Relaxed structures from a DFT study of a neutral Sn atom on Si's site in clean Si(001)-2×1, with its top layer of P

They can include metastable forms, forms that only their symmetry keeps from distorting, and reference structures, such as a clean host or a free molecule. Many lattices were held, and may come from another functional. Learned potentials proposed many of the starting structures, and made any amorphous part.

A slab (32 H, 16 P, 207 Si and 1 Sn atoms), relaxed in r2SCAN+rVV10 with the first 64 atoms held:
256
Lattice="15.3748 0 0 0 15.3748 0 0 0 32.5" pbc="T T F"
H 1.133 1.922 6
H 2.711 1.922 6
H 4.977 1.922 6
H 6.554 1.922 6
H 8.82 1.922 6
H 10.398 1.922 6
H 12.664 1.922 6
H 14.242 1.922 6
H 1.133 5.766 6
H 2.711 5.766 6
H 4.977 5.766 6
H 6.554 5.766 6
H 8.82 5.766 6
H 10.398 5.766 6
H 12.664 5.766 6
H 14.242 5.766 6
H 1.133 9.609 6
H 2.711 9.609 6
H 4.977 9.609 6
H 6.554 9.609 6
H 8.82 9.609 6
H 10.398 9.609 6
H 12.664 9.609 6
H 14.242 9.609 6
H 1.133 13.453 6
H 2.711 13.453 6
H 4.977 13.453 6
H 6.554 13.453 6
H 8.82 13.453 6
H 10.398 13.453 6
H 12.664 13.453 6
H 14.242 13.453 6
Si 0 1.922 6.968
Si 3.844 1.922 6.968
Si 7.687 1.922 6.968
Si 11.531 1.922 6.968
Si 0 5.766 6.968
Si 3.844 5.766 6.968
Si 7.687 5.766 6.968
Si 11.531 5.766 6.968
Si 0 9.609 6.968
Si 3.844 9.609 6.968
Si 7.687 9.609 6.968
Si 11.531 9.609 6.968
Si 0 13.453 6.968
Si 3.844 13.453 6.968
Si 7.687 13.453 6.968
Si 11.531 13.453 6.968
Si 0 0 8.327
Si 3.844 0 8.327
Si 7.687 0 8.327
Si 11.531 0 8.327
Si 0 3.844 8.327
Si 3.844 3.844 8.327
Si 7.687 3.844 8.327
Si 11.531 3.844 8.327
Si 0 7.687 8.327
Si 3.844 7.687 8.327
Si 7.687 7.687 8.327
Si 11.531 7.687 8.327
Si 0 11.531 8.327
Si 3.844 11.531 8.327
Si 7.687 11.531 8.327
Si 11.531 11.531 8.327
Si 1.922 0 9.677
Si 5.765 0 9.687
Si 9.609 0 9.677
Si 13.452 0 9.688
Si 1.922 3.843 9.677
Si 5.766 3.844 9.688
Si 9.609 3.843 9.677
Si 13.453 3.843 9.688
Si 1.922 7.687 9.677
Si 5.766 7.687 9.688
Si 9.609 7.687 9.677
Si 13.453 7.687 9.688
Si 1.922 11.53 9.677
Si 5.766 11.53 9.688
Si 9.609 11.53 9.677
Si 13.453 11.531 9.687
Si 1.922 1.921 11.029
Si 5.766 1.922 11.048
Si 9.609 1.922 11.029
Si 13.452 1.922 11.049
Si 1.922 5.765 11.028
Si 5.766 5.765 11.048
Si 9.609 5.765 11.028
Si 13.452 5.765 11.048
Si 1.923 9.608 11.03
Si 5.766 9.608 11.048
Si 9.609 9.609 11.029
Si 13.453 9.609 11.049
Si 1.924 13.452 11.028
Si 5.766 13.453 11.047
Si 9.609 13.452 11.028
Si 13.452 13.452 11.047
Si 0.011 1.922 12.395
Si 3.833 1.922 12.396
Si 7.698 1.922 12.396
Si 11.518 1.922 12.396
Si 0.012 5.765 12.394
Si 3.833 5.765 12.395
Si 7.699 5.765 12.395
Si 11.518 5.765 12.395
Si 0.012 9.608 12.395
Si 3.834 9.608 12.396
Si 7.699 9.608 12.396
Si 11.519 9.609 12.395
Si 0.012 13.452 12.391
Si 3.835 13.452 12.396
Si 7.699 13.452 12.395
Si 11.518 13.453 12.395
Si 0.018 11.533 13.749
Si 0.019 15.372 13.749
Si 3.83 0 13.753
Si 7.706 -0.001 13.752
Si 11.513 -0.001 13.752
Si 0.015 3.844 13.752
Si 3.825 3.844 13.753
Si 7.703 3.844 13.754
Si 11.51 3.844 13.753
Si 0.018 7.685 13.752
Si 3.828 7.686 13.754
Si 7.706 7.686 13.753
Si 11.513 7.686 13.753
Si 3.83 11.53 13.753
Si 7.704 11.531 13.753
Si 11.511 11.531 13.752
Si 5.769 -0.001 15.076
Si 9.609 -0.001 15.148
Si 1.92 3.844 15.146
Si 5.764 3.844 15.075
Si 9.606 3.843 15.149
Si 13.45 3.845 15.072
Si 1.922 7.686 15.146
Si 5.767 7.685 15.075
Si 9.609 7.685 15.149
Si 13.453 7.685 15.072
Si 1.923 11.533 15.142
Si 5.767 11.53 15.078
Si 9.607 11.529 15.148
Si 13.452 11.533 15.067
Si 1.923 15.371 15.143
Si 13.454 15.373 15.068
Si 5.766 1.922 16.418
Si 13.451 1.92 16.408
Si 5.764 5.765 16.42
Si 13.447 5.765 16.418
Si 5.768 9.606 16.419
Si 13.453 9.611 16.407
Si 5.77 13.453 16.42
Si 13.455 13.452 16.411
Si 1.916 1.918 16.512
Si 9.605 1.922 16.522
Si 1.919 5.765 16.52
Si 9.606 5.764 16.524
Si 1.919 9.612 16.512
Si 9.607 9.606 16.521
Si 1.929 13.452 16.518
Si 9.61 13.452 16.52
Si 3.891 1.914 17.815
Si 7.63 1.926 17.833
Si 11.587 1.92 17.818
Si 15.315 1.92 17.817
Si 3.895 5.765 17.827
Si 7.629 5.764 17.832
Si 11.581 5.765 17.831
Si 15.315 5.765 17.824
Si 3.893 9.615 17.816
Si 7.633 9.603 17.834
Si 11.589 9.61 17.817
Si 15.317 9.612 17.816
Si 3.904 13.453 17.829
Si 7.636 13.452 17.831
Si 11.589 13.453 17.82
Si 15.325 13.452 17.816
Si 3.924 0.001 19.186
Si 7.61 0.002 19.188
Si 11.611 0 19.176
Si 3.909 3.831 19.171
Si 7.606 3.848 19.199
Si 11.606 3.836 19.182
Si 15.287 3.839 19.178
Si 3.906 7.698 19.174
Si 7.605 7.68 19.199
Si 11.605 7.694 19.181
Si 15.285 7.692 19.174
Si 3.93 11.529 19.185
Si 7.615 11.527 19.189
Si 11.615 11.53 19.174
Si 15.305 11.533 19.175
Si 15.299 15.372 19.173
Si 9.614 0.004 20.377
Si 1.911 3.837 20.372
Si 9.613 3.837 20.391
Si 1.906 7.693 20.372
Si 9.612 7.692 20.392
Si 1.928 11.531 20.376
Si 9.62 11.525 20.376
Si 1.921 15.373 20.376
Si 5.768 0.003 20.704
Si 5.741 3.825 20.69
Si 13.447 3.84 20.697
Si 5.74 7.705 20.69
Si 13.447 7.689 20.695
Si 5.771 11.526 20.704
Si 13.461 11.535 20.683
Si 13.457 15.371 20.683
Si 1.856 5.765 21.644
Si 1.921 1.919 21.661
Si 9.617 1.916 21.679
Si 9.681 5.764 21.658
Si 1.924 9.611 21.661
Si 9.62 9.613 21.679
Si 1.927 13.452 21.661
Si 9.622 13.452 21.651
Si 5.777 1.919 22.138
Si 13.459 1.911 22.105
Si 5.588 5.765 22.057
Si 13.442 5.765 22.117
Si 5.781 9.611 22.14
Si 13.463 9.619 22.102
Si 5.771 13.451 22.117
Si 13.459 13.453 22.104
Si 0.216 1.917 23.222
Si 3.619 1.92 23.23
Si 11.333 1.898 23.232
Si 0.186 5.764 23.23
Si 3.528 5.766 23.219
Si 0.219 9.617 23.222
Si 3.622 9.607 23.231
Si 11.338 9.629 23.229
Si 7.922 13.45 23.217
Si 0.222 13.451 23.222
Si 3.626 13.454 23.23
Si 11.322 13.453 23.22
Si 7.931 1.877 23.266
Si 11.332 5.764 23.253
Si 7.936 9.653 23.269
Sn 7.819 5.765 23.389
P 3.066 0 24.502
P 0.745 3.839 24.497
P 3.041 3.846 24.497
P 10.838 3.796 24.527
P 0.746 7.692 24.496
P 3.042 7.684 24.498
P 10.84 7.732 24.525
P 0.768 11.533 24.499
P 3.066 11.531 24.501
P 10.776 11.547 24.503
P 8.473 11.57 24.505
P 8.469 15.334 24.501
P 0.768 15.372 24.496
P 10.772 15.357 24.506
P 8.563 3.633 24.693
P 8.566 7.895 24.695
